Na3Nd2DyTe6 (C2/m); r²SCAN+rVV10; average QTAIM atomic volume of Na 10.1 Å3; average QTAIM atomic volume of Nd 21.2 Å3; average QTAIM atomic volume of Dy 17.9 Å3; average QTAIM atomic volume of Te 49.3 Å3